Simulation summary

revM11 gives tetragonal In4P2AsSb (space group I-42m) a calculated minimum direct band gap of 4.403 eV.

HSE12+SOC gives rhombohedral GaSF (space group R3m) (under 6 GPa pressure) a calculated minimum direct band gap of 5.204 eV.

DFT (LDA) predicts that cubic LiZrPtIn (space group F-43m) has a calculated minimum direct band gap of 1.570 eV.

r2SCAN0 predicts that tetragonal AgZn2GaTe4 (space group I-42m) has a calculated minimum direct band gap of 2.636 eV.

DFT (r2SCAN) predicts that monoclinic Sc2O2S (space group C2/c) has a calculated minimum direct band gap of 2.847 eV.

PBEsol+D3(BJ) gives orthorhombic GaAlB2P4 (space group Amm2) a calculated minimum direct band gap of 0.523 eV.

rSCAN predicts that rhombohedral AlBN2 (space group R3m) (under +2.25% shear between [1-100] and [0001]) has a calculated minimum direct band gap of 4.420 eV.

DFT (LDA) gives TiGeO4 (space group Cmmm) (on the lattice of HfGeO4) a calculated minimum direct band gap of 0.907 eV.

hybrid DFT (HSE06) gives trigonal Rb2AgRhH6 (space group P-3m1) a calculated minimum direct band gap of 3.388 eV.

GW (G0W0@r2SCAN) gives triclinic KCaI2Br (space group P1) ((001) biaxial strain, ε = +3%) a calculated minimum direct band gap of 6.274 eV.

hybrid DFT (HSE06) predicts that monoclinic MgSc2HfN4 (space group P2/m) has a calculated minimum direct band gap of 0.742 eV.

DD-r2SCANH predicts that orthorhombic O (space group Cmme) has a calculated minimum direct band gap of 2.716 eV.

vdW-DF-cx gives trigonal K2CuIrH6 (space group P-3m1) ((0001) biaxial strain, ε = +1%) a calculated minimum direct band gap of 1.937 eV.

hybrid DFT (HSE06) gives rhombohedral CuSiPS (space group R3m) a calculated minimum direct band gap of 1.844 eV and a hole effective mass (harmonic mean over directions) of 0.467 mₑ.

r2SCAN+D3(BJ) gives trigonal HfZrSnSe6 (space group P312) (biaxially strained by -1.5% in the (0001) plane, cell otherwise fixed) a calculated minimum direct band gap of 0.528 eV.

r2SCAN+D3(BJ) predicts that LiCa2NS (space group P4/mmm) has a calculated minimum direct band gap of 1.331 eV.

hybrid DFT (HSE06) predicts that orthorhombic CdPtSn2O6 (space group Cmmm) (ε_[001] = -0.75%, uniaxial) (remark: doubtful) has a calculated minimum direct band gap of 1.554 eV.

LAK predicts that tetragonal In4AlAs5 (space group I-4m2) (fixed In4AlP5 cell) has a calculated minimum direct band gap of 1.600 eV.

GW (G0W0@r2SCAN) predicts that monoclinic Au2SiS3 (space group Cc) (fixed Au2GeS3 cell) has a calculated minimum direct band gap of 1.823 eV.

DFT (LDA) predicts that triclinic CuAgAl2S2Se2 (space group P1) has a calculated minimum direct band gap of 1.148 eV.

hybrid DFT (HSE06) gives hexagonal Y2CSe (space group P6_3/mmc) a calculated minimum direct band gap of 1.003 eV.

Experimentally, SiC (3C, F-43m) has a smallest direct gap of 5.8 eV (X5v-X1c critical point transition, assigned with band calculation, reflectivity). HSE03 gives orthorhombic SiC (space group Imm2) a calculated minimum direct band gap of 2.349 eV.

WC predicts that KNa2Au3SbAs (space group R3m) has a calculated minimum direct band gap of 0.411 eV.

DFT (r2SCAN) gives trigonal CsLiTeCl6 (space group P312) (under 6 GPa pressure) a calculated minimum direct band gap of 2.599 eV.

DD-RSH-CAM predicts that monoclinic Rb2AcBiS4 (space group P2/m) has a calculated minimum direct band gap of 3.337 eV.

DFT (PBEsol) predicts that Cd4SeTe3 (space group Pm) has a calculated minimum direct band gap of 0.422 eV.

DFT (LDA) predicts that cubic MgZrF6 has a calculated minimum direct band gap of 6.815 eV.

DD-RSH-CAM gives tetragonal Bi2O2Se (space group I4/mmm) a calculated minimum direct band gap of 2.095 eV.

DFT (r2SCAN) gives hexagonal LiSr2AgSb2 (space group P-6m2) a calculated minimum direct band gap of 0.966 eV.

hybrid DFT (HSE06) predicts that tetragonal AgGa4AlSe8 (space group P-42m) has a calculated minimum direct band gap of 1.721 eV and a hole effective mass (harmonic mean over directions) of 0.856 mₑ.

DD-RSH-CAM+SOC predicts that rhombohedral Ba4MgSe5 (space group R-3m) has a calculated minimum direct band gap of 3.394 eV.

r2SCANh predicts that KYPo2 (space group P63/mmc) has a calculated minimum direct band gap of 2.715 eV.